Simulation summary

Crystal  Symmetry  System  Theory  Remark  Result
Al(CH3)ClF on the Al/Ir-terminated (110) surface of IrAl  -  -  detailed balance with unit sticking on RPBE//rev-vdW-DF2  the same calculation in rev-vdW-DF2 missed its lab check on binding energies  log10 of the desorption rate constant in s⁻¹ (200 °C) 6.4; log10 of the desorption rate constant in s⁻¹ (300 °C) 8.4; log10 of the desorption rate constant in s⁻¹ (400 °C) 9.7
Ru(EtCp)2 adsorbed on bare amorphous InGaZnO4  -  coverage 0.86 per nm², intact  r2SCAN+rVV10  one small patch, and a learned potential made the glass; a bond of the surface opens  deformation energy of the surface 1.52 eV; deformation energy of the adsorbate 0.27 eV; interaction energy of the deformed adsorbate and surface -3.53 eV; nonlocal dispersion term of the adsorption energy -0.63 eV
dissociative attachment process e + MoO3 → O⁻ + MoO2 in the gas phase  -  -  PBE0-D3(BJ)//ωB97X-D3(BJ)  not checked against measurements  thermochemical threshold energy at 0 K 4.34 eV
fcc Cu  -  substitutional Al (Al(Cu))  r2SCAN meta-GGA  the same calculation in PBEsol missed its lab check  relaxation volume 2.7 Å³; slope of the formation energy with tensile biaxial strain in the (111) plane -35 meV/%; slope of the formation energy with tensile strain under uniaxial stress along [100] -5 meV/%
Ti3SiC2  No. 194  Co diffusion via vacancies, on Si's site, paired with a vacancy of Si  PBEsol on r2SCAN geometries  the same calculation in r2SCAN missed its lab check; a lower path may be missing  activation energy of diffusion at a fixed vacancy concentration 0.72 eV
the reaction CH2OH* → CH2* + OH* on Rh(111)  -  -  r2SCAN+rVV10//rev-vdW-DF2  the same calculation in rev-vdW-DF2 missed its lab check; the slab's lower magnetic state isn't used  activation barrier from the adsorbed reactant 0.93 eV
the gas-phase dissociative ionization e⁻ + Hnacnac → CH3NHCCHC(CH3)NCH3 + CH3⁺ + 2 e⁻  -  parent molecule: N,N'-dimethyl-2,4-pentanediimine (enamine)  PBE0-D3(BJ)//ωB97X-D3(BJ)  -  thermochemical threshold energy at 0 K 14.22 eV
GaAs  No. 186  T2-type planar fault (I3) lying on (0001)  LDA on r2SCAN geometries  -  step in an electron's potential energy across the fault (going towards the cation face) 0.007 eV
the gas-phase ion-pair formation e⁻ + CrOBr → CrBr⁺ + O⁻ + e⁻  -  -  CCSD(T)//ωB97X-D3(BJ)  not checked against measurements; some of this molecule's thresholds have a large triples correction  thermochemical threshold energy at 0 K 11.92 eV
rutile-type TiO2 with 1 La and 1 Ta substituted on the Ti sublattice per 8-formula-unit cell  -  lowest arrangement found, stress-free, space group P1, the ideal rutile cell's axes a ≤ b, single domain at 0 K and fixed strain  DFT-LDA  the same calculation in r2SCAN+rVV10 missed its lab check; the rutile cell is partly reconstructed; the cell is polar, so this may be a frozen ferroelectric's response; undoped rutile TiO2 comes out much too soft  permittivity between fields of ±1 MV/cm (along c) 49.2; polarization induced by 1 MV/cm (along c, in the stiffer sense) 4.14 μC/cm²; energy density stored at 1 MV/cm (along c, in the stiffer sense) 2.04 J/cm³; polarization induced by 1 MV/cm (along c, in the softer sense) 4.40 μC/cm²; energy density stored at 1 MV/cm (along c, in the softer sense) 2.21 J/cm³
gas-phase electron-impact dissociative ionization GaF(OH) + e⁻ → F⁺ + Ga(OH) + 2e⁻  -  -  CCSD(T)//ωB97X-D3(BJ)  not checked against measurements  thermochemical threshold energy at 0 K 20.51 eV
gas-phase reaction Ru(CO)4(N2) → Ru(CO)4 + N2  -  -  a collision-limit estimate on ωB97M-V//PBE0-D3(BJ)  not checked against measurements; at the collision or kT/h limit  log10 of an upper bound on the high-pressure rate constant in s⁻¹ (200 °C) 13.0
SiOCH, modeled as methylated amorphous SiO2 with 2.8 Si-CH3 and 1.4 OH per nm²  -  (1-ethyl-1,4-cyclohexadiene)(ethylbenzene)ruthenium adsorbed on a full inhibitor layer of bis(dimethylamino)dimethylsilane (bound by SiMe2(NMe2)2 + H* → SiC4H12N* + C2H7N; 0.7 per nm²), 1.45 nm² cell  transition-state theory on ωB97M-V//r2SCAN+rVV10  not checked against measurements; one patch of a glass that a learned potential made; the slab may have a lower form; with estimated vibrations  log10 of the rate constant of molecular desorption in s⁻¹ (150 °C) 10.5; log10 of the rate constant of molecular desorption in s⁻¹ (250 °C) 12.2
splitting of adsorbed cyclo[CH(SiCl3)CHCHCHCH] into surface-bound Cp and SiCl3 fragments on the IrSi(011) slab terminated by silicon (cell edges b < a < c)  -  -  optB88-vdW//rev-vdW-DF2  not checked against measurements  reaction energy (each species adsorbed separately) -0.61 eV
a-InGaZnO (In:Ga:Zn = 2:1:2)  -  Zn atom (bonded to 4 O; 4.00 Å from the defect) at an O vacancy holding one H (charge +1; as H on metal; the missing O was bonded to 1 In, 1 Ga and 1 Zn; nearest metals Ga at 1.8 Å, Zn at 1.9 Å, In at 2.2 Å, In at 3.5 Å and Ga at 3.5 Å)  r2SCAN meta-GGA  such values missed their lab check; a learned potential made the glass  quadrupole coupling C_Q of ⁶⁷Zn 30.0 MHz; field-gradient asymmetry η 0.04
SiBrI on the Si/Ti-terminated C54 TiSi2(131) surface (a < b < c setting)  -  -  rev-vdW-DF2  this method missed its lab check; a bond is so stretched that an adsorbate may be little more than its pieces; some starts fell apart, so it may be short-lived  formation energy (against HBr(g), SiH4(g), HI(g) and H2(g)) -3.96 eV